Simulation summary

two-dimensional TiOI2 monolayer with the NbOI2-type lattice, in a form with no polar shift, on the polar form's lattice
functional: r2SCAN meta-GGA
remark: not checked against measurements
relative energy vs. the polar state: 266.37 meV per 8-atom cell